First-principles data

Task: estimate the ωB97X-D3(BJ) result for the gas-phase protolysis SiH3N(CH3)2 + (CH3)2NNH2 → SiH2(N(CH3)2)(NHN(CH3)2) + H2.
Answer: reacting Si-H bond length in reactant 1 1.49 angstrom, Mayer's bond order for the reacting silicon-hydrogen bond in the first-listed reactant 0.95, atomic charge of Si in the first reactant from Hirshfeld population analysis 0.34 e, second reactant's reacting H–N bond length 1.01 angstrom and Mayer bond order (MBO) of the reactive H–N bond in the second reactant 0.99

Q: What does HSE06 give for Cr at an interstitial site in C1 N4 Si2 (No. 41) (remark: a lower state may be missing; a charge may not be stable; a further charge may be stable; the carriers may be the host's own; this method missed its lab check)?
A: The lowest stable net charge is -4 e.

Task: estimate the optB88-vdW//rev-vdW-DF2 result for hfac adsorbed on Al/Cu-terminated η2-CuAl(001) (axes b < c < a) (hfac: hexafluoroacetylacetonate) (remark: the same calculation in rev-vdW-DF2 missed its lab check; some starts fell apart, so it may be short-lived).
Answer: formation energy relative to H₂O(g), CH₄(g), HF(g) and H₂(g) 6.11 eV

Task: estimate the HSE06 result for an Si₂=N• dangling bond with added H near the polar-face Si₃N₄/Al₀.₂₅Ga₀.₇₅N interface (5.4 Å inside a-Si₃N₄, from interface 1, the metal face (0001) of Al₀.₂₅Ga₀.₇₅N against Si₃N₄) (remark: one site in one model; a lower structure may be missing; a form with H as a separate proton is probably lower; not checked against measurements).
Answer: dissociation energy for release of a free H atom, defect charge q = 0 in both initial and final states 4.76 eV and binding energy of H in the p-type limit (EF at the Al₀.₂₅Ga₀.₇₅N VBM, free-atom reference, positive if bound) 3.01 eV

Task: estimate the LAK on r2SCAN geometries result for an O atom (bonded to 2 In and 1 Zn; 3.38 Å from the defect) at interstitial H (charge -1; as H on metal; nearest metals Ga at 1.7 Å, Zn at 1.9 Å, Zn at 2.6 Å, Ga at 3.1 Å and Ga at 3.3 Å) in amorphous multicomponent oxide with In, Ga and Zn cations in a mole ratio of 1:4:1 (remark: such values missed their lab check; a learned potential made the glass; usually not the lowest form at this charge).
Answer: ¹⁷O quadrupole coupling constant (C_Q) 5.06 MHz

Q: What does r2SCAN on r2SCAN+rVV10 geometries give for a Cl atom (bonded to Hf of the surface) of reacted SiH3Cl (split into SiH3 (on O) and Cl (on Hf)) on amorphous HfO₂ surface with OH at an areal density of 6.7 nm⁻² (at a coverage of 0.84/nm²) (remark: one small patch, and a learned potential made the glass; other products may be lower)?
A: The atoms-in-molecules (AIM) charge on Cl in the ground state is -0.72 e, the Bader charge of Cl with the core hole (hole charge included) is 0.04 e and the ΔN_Bader of the adsorbate (core-hole state minus ground state, overestimates charge transfer) is 0.20.

Q: What does LDA on r2SCAN+rVV10 geometries give for a shorted capacitor of polar (Pca21) HfO2 (001) between Mo(110) electrodes (8 cation planes thick, bcc Mo strained to fit the film, abrupt single-domain model, polarization counted from cubic fluorite, with 1/2 O added and 1/2 H added for each outermost cation at its top interface, polarized toward the top interface) (remark: the same calculation in HSE06 missed its lab check)?
A: The electron Schottky barrier height with polarization pointing away from the interface is 1.51 eV, the electron Schottky barrier height with polarization pointing toward the interface is 1.42 eV, the hole barrier height for polarization directed away from the interface is 2.78 eV and the hole Schottky barrier height with polarization pointing toward the interface is 2.87 eV.

Task: estimate the transition-state theory on rev-vdW-DF2//r2SCAN+rVV10 result for the reaction Ga(CH3)3(g) + H* → Ga(CH3)2* + CH4(g) (exchange with a surface group; the two bonds swap partners) at a surface Ge atom next to Si on Si(001)-2×1 with H termination (slab area 2.36 nm² per cell) (remark: not checked against measurements).
Answer: decadic logarithm of the unimolecular rate constant (s⁻¹) for reaction of the adsorbed complex at 800 °C 8.4 and decadic logarithm of the unimolecular rate constant (s⁻¹) for reaction of the adsorbed complex at 1000 °C 9.0

Q: What does HSE06 give for Zn on Al's site next to Zn on Al's site in wurtzite AlN (P63mc) (in its lowest form at each charge) (remark: not checked against measurements)?
A: The Ω_rel for q = -1 with EF at the valence-band maximum is 7.8 Å³, the relaxation volume of the defect with charge -1, electron chemical potential at the CBM is 0.9 Å³, the dE_f/dε_∥ ((001) biaxial strain, tension positive, charge state -1, EF = E_VBM) is -290 meV/%, the lowest slope of formation energy vs. tensile strain among defect orientations, uniaxial stress along [100], charge -1, Fermi level at the valence band maximum is -107 meV/% and the upper limit over orientations of the formation energy vs. tensile strain slope, uniaxial stress along [100], charge -1, Fermi energy at the valence band edge is -101 meV/%.

Task: estimate the r²SCAN result for an In atom (bonded to 6 O; 3.99 Å from the defect) at interstitial H (charge -1; as H on metal; nearest metals In at 1.9 Å, In at 2.2 Å, Ga at 2.9 Å, Zn at 2.9 Å and In at 3.1 Å) in amorphous multicomponent oxide with In, Ga and Zn cations in a mole ratio of 10:1:1 (remark: such values missed their lab check, which had only other elements; a learned potential made the glass; usually not the lowest form at this charge).
Answer: ¹¹⁵In nuclear quadrupole coupling constant (C_Q) -155 MHz and ηQ 0.25

Task: estimate the RPBE//r2SCAN+rVV10 result for the etch step (*Ge)(*GeH)GeF2 + H2O(g) → (*Ge)GeF2(OH) + *GeH2 (H2O breaking the Ge-Ge chain bond; once the site has reacted with 1 HF) on H/Ge(110) at a coverage of one H on every top-layer Ge atom (supercell cross-section 1.36 nm²) (remark: not checked against measurements).
Answer: binding energy of the reactant to the surface (negative if bound) -0.04 eV and energy change on forming the product from the separated reactants 1.00 eV

Q: What does rev-vdW-DF2 give for AlCpCl adsorbed on Al/Ru-terminated RuAl(110) (remark: an adsorbate's ring lies on the surface, and has nearly left its metal; some starts fell apart, so it may be short-lived)?
A: The smallest bond length between Al of the adsorbate and Ru of the surface is 2.51 angstrom, the shortest Al_ads–Al_surf distance is 2.61 angstrom, the smallest bond length between C of the adsorbate and Ru of the surface is 2.23 angstrom, the smallest bond length between C of the adsorbate and Al of the surface is 2.37 angstrom, the largest C-C bond length inside the adsorbate is 1.52 angstrom and the intra-adsorbate Al–C bond length is 2.16 angstrom.

Q: What does r2SCAN+rVV10//rev-vdW-DF2 give for CH₃CH* → CH₂CH* + H* on the Si/Ti-terminated C54-TiSi₂(131) surface (lattice parameters a < b < c) (remark: the same calculation in rev-vdW-DF2 missed its lab check)?
A: The intrinsic activation energy of the surface step, from the adsorbed reactant is 0.73 eV.

Task: estimate the rev-vdW-DF2 result for the band of the Si-P stretch of PH2 bonded to Si (mixed with the motion of the slab's own bonds; one mode per cell) at the reacting site after the step PH3(g) → PH2* + H* (at the two atoms of one dimer (bare Si and bare Si)) on Si₀.₇₅Ge₀.₂₅(001)-2×1 (clean) (supercell cross-section 2.4 nm²) (remark: the product may have lower forms).
Answer: harmonic normal-mode frequency 446 cm-1

Task: estimate the LAK on r2SCAN geometries result for a Ga atom (bonded to 4 O; 3.90 Å from the defect) at an O vacancy holding one H (charge +1; as H on metal; the missing O was bonded to 1 Ga and 2 Zn; nearest metals Zn at 1.7 Å, Zn at 2.0 Å, Ga at 2.9 Å, Ga at 3.0 Å and Ga at 3.4 Å) in non-crystalline Ga-Zn oxide of metal composition Ga:Zn = 1:1 (remark: such values missed their lab check; a learned potential made the glass).
Answer: C_Q (e²qQ/h) of ⁷¹Ga 15.7 MHz

Q: What does PBEsol give for the band of the O-H stretch of weakly hydrogen-bonded OH bonded to Si (the lower in wavenumber of 2 such; one mode per cell) at the reacting site after the step O-H* + BCl3 → O-BCl2* + HCl on α-cristobalite SiO₂(101) surface with 4.9 single silanol groups per nm² (supercell cross-section 1.6 nm²) (remark: not checked against measurements; the product may have lower forms)?
A: The surface-normal component of the infrared intensity per cell is 160 km/mol.

Task: estimate the HSE06 on r2SCAN geometries result for a Zn atom (bonded to 5 O at 1.91 to 2.27 Å) in amorphous Ga-Zn oxide (Ga:Zn = 1:5) (defect-free, quenched sample 5) (remark: such values missed their lab check; a learned potential made the glass).
Answer: ⁶⁷Zn C_Q -28.9 MHz

Task: estimate the HSE06 result for Hf incorporated on the Zr sublattice paired with Cl incorporated on the O sublattice in monoclinic ZrO₂ (No. 14) (charge 0, spin 1/2, on the O site with 3 Zr at a mean 2.09 Å, about C1 symmetry, nucleus: Zr with 7 O at 2.06 to 2.29 Å, 5.58 Å from the atom with the most spin) (remark: hardly checked against measurements for such a metal; the orbital term is left out, and may be large; the isotropic part lacks core polarization).
Answer: anisotropic component (A∥ − A_iso)/2 of the ⁹¹Zr hyperfine tensor 0.30 MHz

Task: estimate the r2SCAN+rVV10 result for polar orthorhombic (Pca21) Hf0.5Zr0.5O2 with Zn on 3.12% of the cation sites and compensating vacancies on 1.56% of the O sites ((111) film at +2% biaxial strain, one quasi-random Zr16Hf15ZnO63 cell).
Answer: Born effective charge Z* of Zn (average) 2.39 e, Born effective charge Z* of Hf (average) 5.22 e, Born effective charge Z* of Zr (average) 5.30 e and Born effective charge Z* of O (average) -2.63 e

Task: estimate the HSE06 result for an As vacancy near the interface of HfO2 on Ga-terminated GaAs(001) (7.6 Å into the GaAs from interface 1, the upper cation-terminated (001) face of GaAs against HfO2, at a site bonded to 4 Ga) (remark: one site in one model; the defect moves or rebonds away from this site; this method missed its lab check).
Answer: defect transition level (-1/-3) above EV of GaAs 1.16 eV, energy from the -1/-3 defect transition level up to the GaAs CBM 0.09 eV, -1/-3 CTL referenced to the VBM of amorphous HfO₂ 3.31 eV and depth of the (-1/-3) defect level below the conduction band edge of amorphous HfO₂ 2.25 eV

Q: What does PBEsol give for the A-type step on the (111) surface of Pt (No. 225) (obtained from the unreconstructed stepped (335) surface with single-layer steps and 8.8 Å terraces) (remark: such dipoles came out smaller than the few measured ones)?
A: The step-induced dipole moment μ per edge repeat (μ > 0 lowers the work function) is 0.076 D.

Q: What does ωB97M-V/C-PCM//B3LYP-D4 give for Ge–O bond cleavage in GeF₃-OSiH₃, a cluster model of oxidized SiGe, via acidic hydrolysis with H₃O⁺ in aqueous solution (explicit solvation by 3 further H2O, 1 mol dm⁻³ etchant, by an associative mechanism) (remark: this method missed its lab check; in ωB97M-V/SMD it lies below a neighboring minimum, so is no barrier from that side)?
A: The G(TS4) − G(separated reactants) for H transfer at 25 °C is 6.0 kJ mol⁻¹.

Q: What does HSE06 give for a Si vacancy paired with Mg incorporated on the Si sublattice in 4H-SiC (most stable geometry for each charge state) (remark: the spin is unsure; not checked against measurements)?
A: The lowest eigenvalue of the elastic dipole tensor in charge state +1, with the Fermi level at the VBM (positive for lattice expansion) is 2.6 eV, the intermediate principal component of the defect elastic dipole in charge state +1, Fermi energy at the valence-band maximum, positive for a defect that expands the host is 16.2 eV and the maximum eigenvalue of the elastic dipole tensor Pij for q = +1 and EF = E_VBM (positive = expansive) is 21.0 eV.

Q: What does optB88-vdW//rev-vdW-DF2 give for the reaction ScCp2Cl* → ScCp2* + Cl* on Al/Sc-terminated Al3Sc(111) precovered with 2.5 (Cp) per nm² (cell cross-section 2.03 nm^2) (remark: the same calculation in rev-vdW-DF2 missed its lab check on clean surfaces' barriers; an adsorbed state may be short-lived; the surface itself rearranges)?
A: The intrinsic activation energy of the surface step, from the adsorbed reactant is 0.80 eV.

Q: What does r2SCAN+rVV10 give for an otherwise bare amorphous Al₂O₃ slab carrying 5.4 adsorbed HCl per nm² (1.11 nm^2 surface supercell) (remark: a rebuilt layer, which a real surface needn't reach; one patch of a glass that a learned potential made)?
A: The LUMO level of the upper half of the slab relative to vacuum is -3.56 eV.

Task: estimate the HSE06 result for an O vacancy with added F near the SiO₂/Si(001) interface (model 3) (in the silicon, 0.3 Å away from interface 1) (remark: one site in one model; this method missed its lab check).
Answer: energy of the +1/-1 charge transition level above the valence-band maximum of silicon 0.96 eV

Q: What does DD-PBE0 on HSE06 geometries give for Zr incorporated on the Y sublattice paired with Zr incorporated on the Y sublattice in bixbyite Y₂O₃ (charge -1, spin 1/2, on the Y site with 6 O at a mean 2.28 Å and the Y site with 6 O at a mean 2.28 Å, about C1 symmetry, nucleus: O with 4 Y at 2.23 to 2.31 Å, 4.07 Å from the atom with the most spin)?
A: The ¹⁷O isotropic hyperfine coupling constant is -8.51 MHz, the ¹⁷O dipolar hyperfine coupling T (A∥ = a_iso + 2T) is -2.08 MHz, the ¹⁷O NQCC is -0.83 MHz and the spin-up minus spin-down electron count in the atom's Voronoi cell is 0.038 electrons.

Q: What does HSE06 give for W incorporated on the Pb sublattice in clausthalite (PbSe) (remark: spin-orbit coupling matters here, and is left out; less sure for a partly filled d or f shell; a charge may not be stable; this method missed its lab check)?
A: The trap level Et − Ev (4+/3+) is 0.13 eV, the trap depth Ec − Et (4+/3+) is 0.59 eV, the trap level Et − Ev (3+/2+) is 0.15 eV, the trap depth Ec − Et (3+/2+) is 0.57 eV, the trap level Et − Ev (2+/+) is 0.34 eV and the trap depth Ec − Et (2+/+) is 0.38 eV.

Q: What does r²SCAN give for Tl-doped GaAs (F-43m, 6.9×10²⁰ cm⁻³, 3.12% of Ga sites substituted) (neutral dopants in a periodic supercell, undoped r2SCAN lattice parameters, without SOC) (remark: not checked against measurements)?
A: The doped-to-undoped conduction band velocity ratio at the filling level for one electron per dopant, corrected for supercell band folding is 1, the spectral weight retained by the unfolded CB at the energy that one electron per dopant would fill it to is 98 %, the Tl character of the conduction band at the Fermi level corresponding to one electron per dopant is 3.2 % and the projection of the pristine host conduction band onto the atom the dopant replaces, at the Fermi energy assuming one electron per dopant is 1.9 %.

Task: estimate the r²SCAN result for the 15 O atoms (those within 4 Å of the defect) at an O vacancy with one H 2.1 Å away (charge -1; as H on metal; the missing O was bonded to 1 Ga and 2 Zn; the metals nearest to the vacant site are Zn at 1.4 Å, Ga at 1.6 Å, Zn at 2.8 Å, Zn at 3.4 Å and Zn at 3.6 Å) in InGaZnO₄ with an amorphous structure (remark: not checked against measurements; a learned potential made the glass; metals trap two of the electrons, and in HSE06 such forms are almost never as stable as charge +1; without the cell's charged background, about 0.2 eV higher per unit of positive charge).
Answer: mean initial-state ΔEB(O 1s) relative to the same atoms with no defect -0.14 eV

Q: What does ωB97X-D3(BJ) give for the gas-phase transition state leading from RhH(PF₃)₃ and HCl to the oxidative-addition product RhH₂Cl(PF₃)₃ (on the singlet surface)?
A: The breaking Cl–H bond length is 1.58 angstrom, the breaking-bond Cl-H MBO is 0.43, the forming Rh–Cl bond length is 2.47 angstrom, the Mayer bond order (MBO) of the Rh–Cl bond being formed is 0.57, the forming Rh–H bond length is 1.69 angstrom and the Mayer bond order (MBO) of the Rh–H bond being formed is 0.47.

Q: What does r²SCAN give for H interstitial near the Si(111) interface with Si₃N₄ (2.4 Å into the Si from interface 1, bonded to 1 Si at charge +1, bonded to 1 Si at charge -1) (remark: one site in one model; the same calculation in HSE06 missed its lab check)?
A: The Hubbard U of the defect level, U_eff, with q = 0 as the middle charge state is -0.54 eV.